Nb4Mo3Rh in Pmmm, Sc_Nb (next to 4 Mo and 4 Rh), 1 in every 16 substituted by DFT (PBEsol) => substitution energy E_sub -0.37 eV
Sr2Ca6Ir in Fm-3m, Pt substituting for Ir, 1 in 4 by PET-MAD-S 1.6 (machine-learned potential) => substitution energy E_sub -1.13 eV
Sr2CaLaIr in P4/mmm, Ni_Ir, 1 in every 6 substituted by r2SCAN+rVV10 (remark: doubtful: it includes the strain energy of another functional's geometry) => substitution energy E_sub 1.03 eV
Ta2Se in P4/nmm, Fe_Ta (14-fold site), 1 in every 16 substituted by DFT (PBEsol) (remark: doubtful: it includes the strain energy of another functional's geometry) => substitution energy E_sub 1.08 eV
NaPt3O4 in Pm-3n, C_O, 1 in every 16 substituted by MACE-MPA-0 (machine-learned potential) => substitution energy E_sub 2.27 eV
La4RhIn in C2/c, Cd_In, 1 in every 4 substituted by HSE06 hybrid DFT => substitution energy E_sub 0.66 eV
MgB4 (magnesium tetraboride) in Pnma, N_B (4-fold site), 1 in every 32 substituted by DFT (PBEsol) => substitution energy E_sub 0.91 eV
LaCuO3 in R-3c, As_Cu, 1 in every 8 substituted by r2SCAN meta-GGA (remark: doubtful) => substitution energy E_sub -3.17 eV
WAlC2 in P3m1, B_C (next to 1 Al and 3 W), 1 in every 18 substituted by BLYP (remark: doubtful: it includes the strain energy of another functional's geometry) => substitution energy E_sub 0.50 eV
Ti5In3 in Cmmm, Ga_In (next to 4 In and 8 Ti), 1 in every 12 substituted by WC (remark: doubtful: it includes the strain energy of another functional's geometry) => substitution energy E_sub -0.39 eV
Fr2AgBiCl6 in Fm-3m, Zn_Bi, 1 in every 4 substituted by r2SCAN meta-GGA (remark: doubtful: a reported test of magnetic order or of stability may not show what is said of it) => substitution energy E_sub 0.74 eV
Ti4InSnC2 in P-6m2, Zn_In, 1 in every 4 substituted by HSE06 hybrid DFT (remark: doubtful: it includes the strain energy of another functional's geometry) => substitution energy E_sub 0.35 eV
BaPd3Ga2 in P6/mmm, Zn_Pd, 1 in every 18 substituted by r2SCAN meta-GGA => substitution energy E_sub 1.49 eV
SrRu2GeAs in I4mm, Fe_Ru, 1 in every 10 substituted by MACE-MPA-0 (machine-learned potential) => substitution energy E_sub 0.65 eV
monoclinic WO3 in P21/c, Lu substituting for W (site 2 of 2), 1 in 8 by TPSS (remark: doubtful: it includes the strain energy of another functional's geometry) => substitution energy E_sub 2.93 eV
InAlBi2 in I-42d, Sn_In, 1 in every 8 substituted by HSE06 hybrid DFT (remark: doubtful: it includes the strain energy of another functional's geometry) => substitution energy E_sub 0.71 eV